HSE06 (on a learned potential's structures, which DFT didn't relax again where its forces were small, with any size correction from that potential's own relaxations, and in HSE06's lattice) predicts that scheelite-type LuO4V [I41/a] has an energy barrier for interstitial hydrogen migration in three dimensions with the HSE06 hybrid functional of 0.622 eV.